Calculated properties

With r²SCAN, we obtain for herzenbergite (tin monosulfide) (under biaxial strain of -2.25% in the (001) plane) a distance from tin to the furthest atom in its first coordination sphere of 2.655 Å and a relative change in the (001) interplanar spacing of 3.445 %.
With r²SCAN, we obtain for Au3 Bi1 Sb2 Sn6 (space group C2/m) (ε_[001] = -0.75%, uniaxial) a distance from tin to the furthest atom in its first coordination sphere of 3.145 Å.
With GGA-PBEsol, we obtain for Au2 Co1 Cu1 Sn2 (space group Immm) (remark: not the ground state) a distance from tin to the furthest atom in its first coordination sphere of 2.855 Å.
With r²SCAN, we obtain for O4 Si1 Sn1 (space group Cmmm) a distance from tin to the furthest atom in its first coordination sphere of 2.073 Å.
With r²SCAN, we obtain for Nb1 O7 Sn2 Ta1 (space group Cm) (ε_[001] = +2%, uniaxial) (remark: doubtful: two programs disagree under PBEsol) a distance from tin to the furthest atom in its first coordination sphere of 2.670 Å.
Calculations on SnSi2 (space group Imma) (at 1 GPa) with r²SCAN yield a distance from tin to the furthest atom in its first coordination sphere of 2.745 Å and a volume strain ε$_V$ of -1.351 %.
With r²SCAN, we obtain for C3 Pb1 Si3 Sn1 (space group Pm) (under biaxial strain of -2% in the (001) plane) a distance from tin to the furthest atom in its first coordination sphere of 2.391 Å and a relative change in the (001) interplanar spacing of 1.292 %.
With r²SCAN, we obtain for SnPb3C2Ge2 (space group Pmm2) a distance from tin to the furthest atom in its first coordination sphere of 2.274 Å.
Calculations on Cd1 Pb1 Se4 Sn2 (space group P2/m) (ε_[100] = +1.5%, uniaxial) with r²SCAN yield a distance from tin to the furthest atom in its first coordination sphere of 3.065 Å.
With r²SCAN, we obtain for Si3 Sn1 (space group Pmmn) a distance from tin to the furthest atom in its first coordination sphere of 2.606 Å.
Calculations on Hf1 Pt1 S8 Sn2 (space group C2/m) (under biaxial strain of -3% in the (100) plane) with HSE yield a distance from tin to the furthest atom in its first coordination sphere of 2.571 Å and a relative change in the (100) interplanar spacing of 2.351 %.
With r²SCAN, we obtain for Ca2 Sn1 Te3 (space group Immm) (ε_[010] = +1%, uniaxial) a distance from tin to the furthest atom in its first coordination sphere of 3.224 Å and an average lateral strain of -0.108 %.
With r²SCAN, we obtain for Cu3Ti-type Cu$_3$Sn (under biaxial strain of +0.8% in the (001) plane) a distance from tin to the furthest atom in its first coordination sphere of 2.767 Å and a relative change in the (001) interplanar spacing of -1.024 %.
With r²SCAN, we obtain for Cd1 S2 Sn1 (space group C2/m) (under biaxial strain of -1.2% in the (001) plane) a distance from tin to the furthest atom in its first coordination sphere of 2.925 Å and a relative change in the (001) interplanar spacing of 1.089 %.
With r²SCAN, we obtain for C1 Ge2 Si4 Sn1 (space group Cm) (under biaxial strain of -4.5% in the (001) plane) a distance from tin to the furthest atom in its first coordination sphere of 2.622 Å and a relative change in the (001) interplanar spacing of 3.818 %.
Calculations on O2 S1 Se1 Sn1 Sr2 (space group Cm) (under biaxial strain of +1% in the (100) plane) with r²SCAN yield a distance from tin to the furthest atom in its first coordination sphere of 1.983 Å and a relative change in the (100) interplanar spacing of -0.663 %.
With r²SCAN, we obtain for Ge5 Si1 Sn2 (space group Cm) (under biaxial strain of +2% in the (001) plane) a distance from tin to the furthest atom in its first coordination sphere of 2.674 Å and a relative change in the (001) interplanar spacing of -1.164 %.
Calculations on NaSnBr3 (space group Cmc21, #36) with r2SCAN+rVV10 yield a distance from tin to the furthest atom in its first coordination sphere of 3.285 Å.
Calculations on O6 Pb1 Sn1 Sr2 (space group P2$_1$/c) (at 8 GPa) with HSE yield a distance from tin to the furthest atom in its first coordination sphere of 2.040 Å and a volume strain ε$_V$ of -4.798 %.
Calculations on Cd1 Cu2 S2 Sn1 Te2 (space group Fmm2) with r²SCAN yield a distance from tin to the furthest atom in its first coordination sphere of 2.746 Å.
With r²SCAN, we obtain for Hf1 O4 Sn1 (space group Cmmm) (under biaxial strain of -1.5% in the (001) plane) a distance from tin to the furthest atom in its first coordination sphere of 2.076 Å and a relative change in the (001) interplanar spacing of 1.031 %.
With r²SCAN, we obtain for Sn3Si6C (space group Imm2) (at 1 GPa) a distance from tin to the furthest atom in its first coordination sphere of 2.557 Å and a volume strain ε$_V$ of -1.197 %.
Calculations on SnGe3S4 (space group Pm) (-2.4% biaxial strain in the (001) plane) with r2SCAN+rVV10 yield a distance from tin to the furthest atom in its first coordination sphere of 2.663 Å and a relative change in the (001) interplanar spacing of 1.323 %.
Calculations on Bi2 In2 Sn1 (space group C2/m) (under biaxial strain of +1% in the (100) plane) with r²SCAN yield a distance from tin to the furthest atom in its first coordination sphere of 3.894 Å and a relative change in the (100) interplanar spacing of -1.207 %.
With r²SCAN, we obtain for HfSn2 (space group Cmcm) a distance from tin to the furthest atom in its first coordination sphere of 3.568 Å.
With HSE, we obtain for Ag2ZnSnS4 (space group Pc) (+0.75% biaxial strain in the (001) plane) a distance from tin to the furthest atom in its first coordination sphere of 2.417 Å and a relative change in the (001) interplanar spacing of -0.766 %.
Calculations on Pb1 S1 Se1 Sn1 (space group Pmm2) (under biaxial strain of +3% in the (100) plane) with r²SCAN yield a distance from tin to the furthest atom in its first coordination sphere of 3.421 Å and a relative change in the (100) interplanar spacing of -1.748 %.
With r²SCAN, we obtain for Ca1 Rh4 Sn4 Sr1 (space group Cmmm) a distance from tin to the furthest atom in its first coordination sphere of 2.949 Å.
Calculations on Ge1 O4 Sn1 (space group Pmmm) (ε_[100] = +1.5%, uniaxial) with HSE yield a distance from tin to the furthest atom in its first coordination sphere of 2.054 Å and an average lateral strain of -0.540 %.
Calculations on SnSi7 (space group Pmm2) with r²SCAN yield a distance from tin to the furthest atom in its first coordination sphere of 2.568 Å.
Calculations on SnBr$_2$ (tin(II) bromide) (space group C2/m) (ε_[100] = -1.5%, uniaxial) with r2SCAN+rVV10 yield a distance from tin to the furthest atom in its first coordination sphere of 3.038 Å.
With r²SCAN, we obtain for Ag1 Cd1 Cu1 S3 Se1 Sn1 (space group P1) a distance from tin to the furthest atom in its first coordination sphere of 2.556 Å.